gas-phase silylation reaction NbBr$_5$ + Si$_2$Cl$_6$ → Nb(SiCl$_3$)Br$_4$ + SiBrCl$_3$ by ωB97X-D3(BJ) → r_Si–Br (new bond in product 2) 2.18 Å, Mayer's bond order for the new silicon-bromine bond in the second-listed product 1.25, net charge on Si in the second product from Hirshfeld population analysis 0.32 e
intermediate in the aqueous cleavage of the Si-Br bond of Si(SiH3)3-Br (a cluster model of silicon after a halogen's etch) by F⁻, 2 further explicit waters, etchant at 1 mol/L, associative path; at this point: adduct by B3LYP-D4/C-PCM → Si–Br(leaving group) distance 2.940 Å, Si-F bond length (entering group) 1.719 Å, bond angle between the newly attached and departing groups 179 °